{"formula": "AlMoSi(1 1 -1) surface", "sg": "C2", "xc": "DFT-r2SCAN", "surface energy σ [J m-2]": 2.10}
{"formula": "AgNa2Sb(3 1 0) surface", "sg": "Cmcm", "xc": "DFT-r2SCAN", "surface energy σ [J m-2]": 0.48}
{"formula": "Ir3Zr5C(10-12) surface", "sg": "P6_3/mcm", "xc": "DFT-r2SCAN", "remark": "perhaps lowered by a distortion", "surface energy σ [J m-2]": 1.96}
{"formula": "Tl3AsSe3 (thallium arsenic selenide)", "sg": "R3m", "case": "(21-31) facet", "xc": "r²SCAN+rVV10", "surface energy σ [J m-2]": 0.37}
{"formula": "HfScLaCaO6(0 1 0) surface", "sg": "Pc", "xc": "DFT-r2SCAN", "surface energy σ [J m-2]": 1.31}
{"formula": "RuTiCuO6(1 1 0) surface", "sg": "Pna2_1", "xc": "DFT-r2SCAN", "surface energy σ [J m-2]": 1.00}
{"formula": "Ga2GeS(1 0 1) surface", "sg": "P-4m2", "xc": "DFT-r2SCAN", "remark": "may be polar", "surface energy σ [J m-2]": 0.73}
{"formula": "Lu2BaS4(1 1 1) surface", "sg": "Pnma", "xc": "r²SCAN+rVV10", "surface energy σ [J m-2]": 1.01}
{"formula": "Au2W3Ta2(0 0 1) surface", "sg": "I4/mmm", "xc": "DFT-PBEsol", "surface energy σ [J m-2]": 1.78}
{"formula": "cubic Laves phase Zn2Zr(1 1 0) surface", "xc": "DFT-r2SCAN", "surface energy σ [J m-2]": 1.74}
{"formula": "Zn4Ni3Ti(01-12) surface", "sg": "R-3m", "case": "no spin", "xc": "DFT-PBEsol", "surface energy σ [J m-2]": 1.55}
{"formula": "TaAg3S4(3 1 0) surface", "sg": "P-43m", "xc": "DFT-r2SCAN", "remark": "may be polar", "surface energy σ [J m-2]": 0.47}
{"formula": "Ti6Sc6Zn8N9(0001) surface", "sg": "P-3", "xc": "DFT-r2SCAN", "surface energy σ [J m-2]": 0.83}
{"formula": "PtRu3Ti4(0 0 1) surface", "sg": "Pmmm", "xc": "DFT-r2SCAN", "surface energy σ [J m-2]": 1.98}
{"formula": "AgBa6S5(1 3 1) surface", "sg": "C2/m", "xc": "r²SCAN+rVV10", "surface energy σ [J m-2]": 0.46}
{"formula": "Yb3SiO(1 0 1) surface", "sg": "Pnma", "xc": "r²SCAN+rVV10", "surface energy σ [J m-2]": 1.14}
{"formula": "Cu4ThLi(1 0 0) surface", "sg": "Cmmm", "xc": "DFT-r2SCAN", "remark": "perhaps lowered by a distortion", "surface energy σ [J m-2]": 1.30}
{"formula": "BiAl4Sb3(2 3 0) surface", "sg": "Pmn2_1", "xc": "r²SCAN+rVV10", "surface energy σ [J m-2]": 0.65}
{"formula": "Ga2Zn3IrNi6(2 0 1) surface", "sg": "P1", "case": "no spin", "xc": "DFT-r2SCAN", "surface energy σ [J m-2]": 1.69}
{"formula": "Cu6Al19Se32", "sg": "Cm", "case": "(110) surface", "xc": "DFT-r2SCAN", "surface energy σ [J m-2]": 0.43}
{"formula": "NbTl3S4(1 0 0) surface", "sg": "Pnma", "xc": "r²SCAN+rVV10", "surface energy σ [J m-2]": 0.33}
{"formula": "AlPd4Ca(1 1 0) surface", "sg": "Cmmm", "xc": "DFT-r2SCAN", "surface energy σ [J m-2]": 1.28}
{"formula": "PtCd21Se22(0 1 1) surface", "sg": "P-1", "xc": "DFT-r2SCAN", "surface energy σ [J m-2]": 0.37}
{"formula": "Nd8O9Se3(4 0 1) surface", "sg": "P2_1/m", "xc": "DFT-r2SCAN", "surface energy σ [J m-2]": 0.74}